Calculated properties

| Compound | Case | Theory | Remark | Energy of the +2/+1 transition level relative to the valence-band edge of GaAs [eV] | E_CBM(GaAs) − ε(+2/+1) [eV] | +2/+1 CTL referenced to the VBM of amorphous HfO2 [eV] | Energy from the +2/+1 transition level up to the amorphous HfO2 CBM [eV] |
|---|---|---|---|---|---|---|---|
| oxygen vacancy (V_O) close to the interface of gallium-terminated GaAs(001) with HfO2 | 5.7 Å into the amorphous HfO2 from interface 2, the lower cation-terminated (001) face of GaAs against HfO2, at a site bonded to 3 Hf | DFT-HSE06 | one site in one model; one charge is only metastable; includes a wider rearrangement of the stack; the defect moves or rebonds away from this site; not converged with the cell's size; a lower structure may be missing; this method missed its lab check | 2.33 | -1.08 | 4.49 | 1.06 |